Simulation summary

According to DFT-r2SCAN, the (012) facet of orthorhombic Al2Cu9Y3 [Immm] (remark: perhaps lowered by a distortion) has a γ_surf of 1.42 J m-2.